Simulation summary

- KBa2Ge2Cl (space group Cmmm): PBEsol formation energy per atom -1.06 eV/atom